DFT results

crystal & space group & case & method & remark & result \\
\hline
In-Ga-Zn oxide (amorphous, 2:1:1 metal atomic ratio) & - & O atom (of a hydroxyl; neighbours Zn at 2.06 Å (which has 4 O), In at 2.23 Å (5 O), In at 2.42 Å (6 O); H at 0.978 Å; 0.98 Å from the defect) at interstitial H (charge +1; as a hydroxyl; nearest metals Zn at 2.5 Å, In at 2.7 Å, In at 2.8 Å, In at 3.2 Å and In at 3.2 Å) & HSE06 ΔSCF on r²SCAN geometries & a learned potential made the glass; without the cell's charged background, about 0.2 eV higher per unit of positive charge & ΔE_B(O 1s) with respect to the pristine-film O average 1.59 eV \\
OsAl & Pm-3m & N trapped at a vacancy of Os, N next to 2 Al and 3 Os, including the vacancy's formation, N taken from NH3 with release of H2, removed Os referred to the pure element & r2SCAN & not checked against measurements & solution energy E_sol excluding zero-point energy 2.89 eV; dissolution energy including zero-point vibrational energy 2.48 eV \\
bare Ru(0001) & - & reaction AlCl3 → AlCl2* + Cl*, 1.01 nm² cell, gas at 10 Pa & transition-state theory on optB88-vdW//r²SCAN+rVV10 & r2SCAN+rVV10 missed its lab check on sticking probabilities & Arrhenius activation energy for reaction from the adsorbed state (250 °C) 0.05 eV; log10(k/s⁻¹) from the adsorbed state at 250 °C 12.0; log10 of the reverse rate constant in s⁻¹ at 250 °C 10.2; log10 of the one-way (forward) rate per site in s⁻¹ at 250 °C, with no reverse reaction 4.3 \\
the gas-phase reaction AlH2(CH2CHCH2) → AlH2 + CH2CHCH2 & - & - & a collision-limit estimate on CCSD(T)//PBE0-D3(BJ) with Lindemann falloff & not checked against measurements; the program warned about an electronic state & decadic logarithm of the maximum rate coefficient in s⁻¹ at 300 °C in 100 Pa of N2 -7.8 \\
an isolated pair of neutral Co and Te atoms & - & lowest electronic state found, the interaction energy over the bare nuclei's repulsion & scalar-relativistic r²SCAN & not checked against measurements; r2SCAN's free Co atom has a configuration that isn't the lowest in CCSD(T) & interatomic screening function at 1.6 Å separation 0.000613; interatomic screening function at 1.8 Å separation 5.59e-05; interatomic screening function at 2 Å separation -0.000215; interatomic screening function at 2.2 Å separation -0.000327 \\
amorphous Ta2O5 surface with an OH density of 4.7 nm⁻² & - & reaction O-H* + MoO2(acac)2 → O-MoO(OH)(acac)2* (MoO2(acac)2 = bis(acetylacetonato)dioxomolybdenum), 1.27 nm² supercell & optB88-vdW//r²SCAN+rVV10 & r2SCAN+rVV10 missed its lab check on barriers; one patch of a glass that a learned potential made; the slab has a lower form & activation energy from the adsorbed state 1.11 eV; ΔE_TS (vs. separated reactants) -0.98 eV \\
gaseous SOF3⁻ & - & singlet, anion of: trifluorooxosulfur & ωB97X-D3(BJ) & - & S Hirshfeld charge 0.32 e; O Hirshfeld charge -0.39 e; lowest F Hirshfeld atomic charge -0.37 e; highest net charge on an individual fluorine atom from Hirshfeld population analysis -0.18 e \\
slab model of the orthorhombic Pca21 Hf0.5Zr0.5O2 (110) surface (free-standing, 8 cation layers) & - & polarized along c, alternating planes of hafnium and zirconium, 1 oxygen per 37 Å² of each face exchanged one-to-one for NH & LDA on r²SCAN+rVV10 geometries & not checked against measurements; sensitive to the arrangement of H & size of the vacuum-level shift from one face to the other 0.01 eV \\
SnF4(001) surface & - & reaction Sn* + 4 F* + SiCl4(g) → Sn vacancy + SnF3Cl(g) + SiFCl3(g) at a top Sn atom (originally bonded to 6 F), 1.65 nm² surface cell & RPBE//r²SCAN+rVV10 & r2SCAN+rVV10 missed its lab check on which materials etch & overall reaction energy per atom removed 0.62 eV \\
CH2C(CH2)C(CH2)CH2(ads) → CH2C(CH)C(CH2)CH2(ads) + H(ads) on Al-terminated RuAl(100) & - & - & optB88-vdW//rev-vdW-DF2 & the same calculation in rev-vdW-DF2 missed its lab check & transition-state energy relative to the adsorbed reactant 1.89 eV \\
interstitially incorporated Na in amorphous ZrO2 & - & E_F = E_g/2 above the VBM & DD-PBE0 on r²SCAN geometries & not checked against measurements; a learned potential made the glass & equilibrium charge state 1 e \\
Ba-doped SrTiO3 perovskite (3 Ba replacing Sr per 4 f.u.) & - & lowest arrangement found, (001) film at -3% biaxial strain, space group P4mm, pseudocubic axes a ≤ b & PBEsol on r²SCAN+rVV10 geometries & not checked against measurements; for one orientation of the dopants & average BEC of Ti along a 6.97 e; mean Ti BEC along b 6.97 e; mean cc component of the Born effective charge tensor of Ti 4.93 e; average BEC of O along a -3.23 e; mean O BEC along b -3.23 e; mean cc component of the Born effective charge tensor of O -2.59 e \\
intermediate of the gas-phase reaction Ru(C2H5)Cp(CO)2 + B(OH)(OSiH3)2 → Ru(OB(OSiH3)2)Cp(CO)2 + C2H6 & - & singlet, whose only reacting bonds are the old Ru-C and the new H-C; second reactant: a molecular model of boron's hydroxyl; surface modeled: silica & ωB97X-D3(BJ) & - & d(H–C) for the bond formed by the reaction 1.15 Å; Mayer bond order of the H–C bond formed in the reaction 0.70 \\
H-terminated 4H-SiC(0001) (one H per surface Si atom) & - & reaction Si-H* + Hf(NMe2)4 → Si-NMe2* + HfH(NMe2)3 (Hf(NMe2)4 = tetrakis(dimethylamido)hafnium), A = 0.98 nm², P = 10 Pa & transition-state theory on rev-vdW-DF2//r²SCAN+rVV10 & this method missed its lab check on sticking probabilities; on the hexagonally stacked one of this polytype's two terraces; with estimated vibrations & log10(k/s⁻¹) from the adsorbed state at 250 °C -9.8 \\
InTaS2 & P6_3/mmc & at the r2SCAN equilibrium geometry & LAK & without dispersion, so weakly bound layers or chains may lie too far apart & ballistic conductance per unit area across the (0001) plane 0.209 ×10¹⁵ S/m²; ballistic conductance per unit area across the (10-10) plane 0.400 ×10¹⁵ S/m²; ballistic conductance per unit area across the (11-20) plane 0.394 ×10¹⁵ S/m²; ballistic conductance per unit area across the (10-11) plane 0.403 ×10¹⁵ S/m² \\
Ta(CH3)3(NH3)Cl2* decomposition to Ta(CH3)3Cl2* and NH3* over the N-terminated (10-11) facet of epsilon-TaN & - & - & RPBE//rev-vdW-DF2 & the barrier may be far too high, as the path may not begin at the reactant's lowest pose & transition-state energy relative to the adsorbed reactant 0.82 eV \\